First-principles data

* triclinic C22H24N4O4Zn (P-1, #2), O-site S, on the 2i (0.16, 0.16, 0.03) site: r²SCAN+rVV10 with HSE06 band edges unpaired electron number in the q = +1 state 1, unpaired electron number in the q = 0 state 0.00
* orthorhombic TiSn7O16 (Immm, #71), native Sn interstitial: r²SCAN with HSE06 band edges (remark: further charges may be stable) unpaired electron number in the q = +4 state 0.00, unpaired electron number in the q = +3 state 1
* alpha-arsenic(III) telluride (C2/m, #12), As-site Sn, on the 4i (0.29, 0, 0.86) site: r²SCAN+rVV10 with HSE06 band edges unpaired electron number in the q = +1 state 0.00, unpaired electron number in the q = 0 state 1, unpaired electron number in the q = -1 state 0.00
* triclinic MgGe2O5 (P-1, #2), Ge monovacancy, on the 2i (0.31, 0.68, 0.76) site: r²SCAN with HSE06 band edges (remark: further charges may be stable) unpaired electron number in the q = +2 state 0.00, unpaired electron number in the q = +1 state 1, unpaired electron number in the q = 0 state 0.00, unpaired electron number in the q = -3 state 1, unpaired electron number in the q = -4 state 0.00